| compound | space group | case | theory | result |
|---|---|---|---|---|
| intermetallic CaPtGa | No. 187 | neutral platinum vacancy defect (VPt), 36-site supercell | r2SCAN meta-GGA | average outward displacement of the defect's nearest neighbors 0.011 Å; largest host-atom relaxation distance 0.051 Å |
| VW | - | (100) film, about 8 Å thick, with Zr for the outermost V | r2SCAN-L | workfunction 3.78 eV |